Computed values

1. Ti4N3 in I4/mmm, #139: PET-MAD-S 1.6 (machine-learned potential) (remark: without LO-TO splitting) highest optical phonon frequency at Γ 629 cm-1